DFT results

We ran B3LYP-D4/C-PCM on Si–N bond scission by N(CH3)4⁺/OH⁻ in water for the Si(NH2)2(OH)-NHSiH3 cluster model of silicon nitride (3 further explicit waters, etchant at 1 mol/L, its parts already together, associative path) (remark: this method missed its lab check; ωB97M-V's Si-N barriers are far below those from measured etch rates) and found that its ΔG at 25 °C from the lower to the upper of the two points defining the ωB97M-V barrier is 77.7 kJ mol⁻¹. We ran B3LYP-D4/C-PCM on the Ge-Ge bond-breaking step in germanium etching by aqueous F⁻ (cluster model GeH(GeH3)F-GeH3) (3 further explicit waters, etchant at 1 mol/L, associative path) (remark: this method missed its lab check; ωB97M-V's barriers for Ge and SiGe are far above those from measured etch rates) and found that its ΔG at 25 °C from the lower to the upper of the two points defining the ωB97M-V barrier is 142.9 kJ mol⁻¹. We ran B3LYP-D4/C-PCM on the aqueous cleavage of the Ge-O bond of Ge(GeH3)3-OGeH3 (a cluster model of germanium's native oxide) by OH⁻ (3 further explicit waters, etchant at 1 mol/L, associative path) (remark: this method missed its lab check; rough, as its top isn't a saddle) and found that its ΔG at 25 °C from the lower to the upper of the two points defining the ωB97M-V barrier is 45.5 kJ mol⁻¹. When the aqueous cleavage of the In-Sb bond of InCl2(H2O)-SbH2 (a cluster model of InSb) by H3PO4 (3 further explicit waters, etchant at 1 mol/L, a path on which the metal first binds the new group) is calculated with B3LYP-D4/C-PCM (remark: this method missed its lab check; the metal has fewer neighbors than in many solids, so may react far more easily than its film; the metal may hold too few waters; ωB97M-V's barriers on metals are below measured ones), the ΔG at 25 °C from the lower to the upper of the two points defining the ωB97M-V barrier is 100.7 kJ mol⁻¹. We ran B3LYP-D4/C-PCM on the aqueous cleavage of the Ge-Ge bond of Ge(OGeH3)3-GeH3 (a cluster model of germanium under its native oxide) by water (3 further explicit waters, in pure water, associative path) (remark: this method missed its lab check; ωB97M-V's barriers for Ge and SiGe are far above those from measured etch rates) and found that its ΔG at 25 °C from the lower to the upper of the two points defining the ωB97M-V barrier is 160.9 kJ mol⁻¹. When the aqueous cleavage of the Si-Si bond of SiH2(OH)-SiH2PH2 (a cluster model of phosphorus-doped silicon) by HF2⁻ (3 further explicit waters, etchant at 1 mol/L, associative path) is calculated with B3LYP-D4/C-PCM (remark: this method missed its lab check), the ΔG at 25 °C from the lower to the upper of the two points defining the ωB97M-V barrier is 83.1 kJ mol⁻¹. When the HF-promoted aqueous hydrolysis of SiH3-Cl at the Si-Cl bond (3 further explicit waters, etchant at 1 mol/L, associative path) is calculated with B3LYP-D4/C-PCM (remark: this method missed its lab check), the ΔG at 25 °C from the lower to the upper of the two points defining the ωB97M-V barrier is 34.8 kJ mol⁻¹. When the aqueous cleavage of the Ge-Si bond of GeH2(SiH3)-SiH3 (a cluster model of SiGe) by OH⁻ (3 further explicit waters, etchant at 1 mol/L, direct path with no adduct) is calculated with B3LYP-D4/C-PCM (remark: this method missed its lab check; ωB97M-V's barriers for Ge and SiGe are far above those from measured etch rates), the ΔG at 25 °C from the lower to the upper of the two points defining the ωB97M-V barrier is 122.4 kJ mol⁻¹. We ran B3LYP-D4/C-PCM on the aqueous cleavage of the Ti-O bond of Ti(OH)3-OTi(OH)3 (a cluster model of TiO2) by HF2⁻ with NH4⁺ (3 further explicit waters, etchant at 1 mol/L, its parts already together, a path on which the metal first binds the new group) (remark: this method missed its lab check; the metal has fewer neighbors than in many solids, so may react far more easily than its film; the metal may hold too few waters; ωB97M-V's barriers on metals are below measured ones; forms with a further bridge, which can be much lower, were left out) and found that its ΔG at 25 °C from the lower to the upper of the two points defining the ωB97M-V barrier is 60.7 kJ mol⁻¹. When the aqueous cleavage of the In-O bond of [In(OH)3-OSi(OH)3]⁻ (a cluster model of a silicate of In) by H2O2 (keeping its O-O bond) (3 further explicit waters, etchant at 1 mol/L, a path on which the metal first binds the new group) is calculated with B3LYP-D4/C-PCM (remark: this method missed its lab check; the metal has fewer neighbors than in many solids, so may react far more easily than its film; the metal may hold too few waters; ωB97M-V's barriers on metals are below measured ones; forms with a further bridge, which can be much lower, were left out), the ΔG at 25 °C from the lower to the upper of the two points defining the ωB97M-V barrier is 31.6 kJ mol⁻¹. When the GeH(GeH3)(SiH3)-GeH3/HF2⁻ etch reaction (SiGe cluster model, Ge-Ge bond breaking, aqueous) (3 further explicit waters, etchant at 1 mol/L, direct path with no adduct) is calculated with B3LYP-D4/C-PCM (remark: this method missed its lab check; ωB97M-V's barriers for Ge and SiGe are far above those from measured etch rates), the ΔG at 25 °C from the lower to the upper of the two points defining the ωB97M-V barrier is 167.8 kJ mol⁻¹. When the wet-etch reaction in which liquid water breaks the Si-Si bond of silicon modeled as a SiF3-SiH3 cluster (3 further explicit waters, in pure water, associative path) is calculated with B3LYP-D4/C-PCM (remark: this method missed its lab check), the ΔG at 25 °C from the lower to the upper of the two points defining the ωB97M-V barrier is 114.0 kJ mol⁻¹.